Calculated properties

## HgAu2S2 (space group C2/c)
r²SCAN+rVV10 results
ΔH<sub>f</sub>: -0.14 eV atom⁻¹